DFT results

ferroelectric Pca2_1 Hf0.5Zr0.5O2(001) film sandwiched between O-terminated IrO2(100) electrodes under short-circuit conditions, 8 cation planes thick, ordered alloy, rutile IrO2 strained to fit the film, abrupt single-domain model, polarization counted from cubic fluorite, with 1/2 O added for each outermost cation at its top interface, polarized toward the top interface, reached by spontaneous reversal from the opposite polarity, at the interface that the polarization points away from | r2SCAN+rVV10 (remark: not checked against measurements; the film reconstructed here) | Zr(film)–Ir(electrode) contacts per unit interface area 6.3 per nm² | closest Zr(film)···Ir(electrode) contact 3.06 Å | ⟨d⟩ of Zr(film)–Ir(electrode) contacts 3.24 Å